Calculated properties

According to r2SCAN+rVV10, Ag3Bi7S12 (space group C2/m) has an effective electron mass mn* in the direction of lowest mass of 0.15 m_e, a heaviest principal electron mass of 1.85 m_e, an energy of the next band above the CBM at the same k-point, relative to the CBM of 0.08 eV, a minimum interband spacing to the next-higher band over near-edge electron states of 0.02 eV, an energy separation between the CBM and the opposite-spin conduction band edge of 0.00 eV and a mh* along the lightest direction of 0.51 m_e. According to r2SCAN+rVV10, MgBe2P2 (space group P-3m1) has an effective electron mass mn* in the direction of lowest mass of 0.25 m_e, a heaviest principal electron mass of 0.38 m_e, a minimum interband spacing to the next-higher band over near-edge electron states of 4.57 eV, an energy separation between the CBM and the opposite-spin conduction band edge of 0.00 eV, a mh* along the lightest direction of 0.51 m_e and a highest hole effective mass in any crystal direction of 1.33 m_e. According to r²SCAN, Ba2ZnTeO6 (space group Fm-3m) has an effective electron mass mn* in the direction of lowest mass of 0.25 m_e, a heaviest principal electron mass of 0.25 m_e, an energy of the next band above the CBM at the same k-point, relative to the CBM of 4.08 eV, a minimum interband spacing to the next-higher band over near-edge electron states of 4.02 eV, an energy separation between the CBM and the opposite-spin conduction band edge of 0.00 eV and a mh* along the lightest direction of 2.21 m_e. At the r²SCAN level, ScGaO3 (space group C2/m) shows an effective electron mass mn* in the direction of lowest mass of 0.42 m_e, a heaviest principal electron mass of 0.62 m_e, an energy of the next band above the CBM at the same k-point, relative to the CBM of 0.55 eV, a minimum interband spacing to the next-higher band over near-edge electron states of 0.47 eV, an energy separation between the CBM and the opposite-spin conduction band edge of 0.00 eV and a mh* along the lightest direction of 1.44 m_e. According to r²SCAN, SrBi2O6 (space group P-31m) has an effective electron mass mn* in the direction of lowest mass of 0.40 m_e, a heaviest principal electron mass of 0.55 m_e, an energy of the next band above the CBM at the same k-point, relative to the CBM of 2.27 eV, a minimum interband spacing to the next-higher band over near-edge electron states of 2.16 eV, an energy separation between the CBM and the opposite-spin conduction band edge of 0.00 eV and a mh* along the lightest direction of 2.82 m_e. According to r²SCAN, IrSb2 (space group P2_1/c) has an effective electron mass mn* in the direction of lowest mass of 0.40 m_e, a heaviest principal electron mass of 1.47 m_e, an energy of the next band above the CBM at the same k-point, relative to the CBM of 0.98 eV, a minimum interband spacing to the next-higher band over near-edge electron states of 0.00 eV, an energy separation between the CBM and the opposite-spin conduction band edge of 0.00 eV and a mh* along the lightest direction of 0.18 m_e. According to r²SCAN, BeAs2 (space group I4_122) has an effective electron mass mn* in the direction of lowest mass of 0.29 m_e, a heaviest principal electron mass of 0.45 m_e, an energy of the next band above the CBM at the same k-point, relative to the CBM of 1.22 eV, a minimum interband spacing to the next-higher band over near-edge electron states of 0.75 eV, an energy separation between the CBM and the opposite-spin conduction band edge of 0.00 eV and a mh* along the lightest direction of 0.24 m_e. At the r2SCAN+rVV10 level, Ba2PrInSe5 (space group Cmc2_1) shows an effective electron mass mn* in the direction of lowest mass of 0.17 m_e, a heaviest principal electron mass of 0.50 m_e, an electron DOS mass of 0.27 m_e, an energy of the next band above the CBM at the same k-point, relative to the CBM of 0.63 eV, a minimum interband spacing to the next-higher band over near-edge electron states of 0.49 eV and an energy separation between the CBM and the opposite-spin conduction band edge of 0.00 eV.